Simulation summary

crystal, symmetry, system, theory, remark, maximum local spin moment [Bohr magnetons]
Rb2KTeH, P4/mmm, "As at the Te position (As(Te)), 1 in every 8 substituted", MS0, "doubtful: differences from other cells or methods may come from unequal k-meshes, smearings or other settings", 0.331
KIrF6, R-3m, "(11-20) surface, 15.2 Å film", DFT-PBEsol, -, 1.006
Al14GeP10Sb5, C2, -, r2SCAN+rVV10, -, 0.133
4Hb-tantalum(IV) sulfide, P63/mmc, "vanadium at the Ta position (site 1 of 2), 1 in every 12 substituted", r2SCAN+D3(BJ), -, 1.784
Cs6Fe2O5, Cm, -, r2SCAN+rVV10, -, 3.424
Ag2CrGaF8, Cmmm, "(010) facet, slab thickness = 3.8 Å", DFT (r2SCAN), -, 2.559
Y2VO5, C2/c, -, WC, -, 0.868
Cs4RhO4, I4/m, "(100) facet, slab thickness = 4.3 Å", DFT (r2SCAN), not the ground state, 1.442
CrAsTe, Pca21, "(100) facet, slab thickness = 12.6 Å", TPSS, -, 3.168
In5GaAlP7, R3m, "neutral P vacancy (V(P)) (site 7 of 7), 42-atom simulation cell", AK13, -, 0.172
Sr2MnZnO2S2, Cm, -, SOGGA, -, 4.063
MgNi4O8, R-3m, -, PBEsol+U, not the ground state, 1.709